First-principles data

At the the study of a defect (r²SCAN+rVV10, against HSE06's band edges) level, a Si_Bi center in tetragonal BaMgBiF in No. 129 shows a mid-gap defect formation energy in the most favourable chemical-potential limit of 0.33 eV.
At the the study of a defect (r²SCAN, against HSE06's band edges) level, a Cu_Cd center in orthorhombic Cd4OS3 in No. 31 shows a mid-gap defect formation energy in the most favourable chemical-potential limit of 1.05 eV.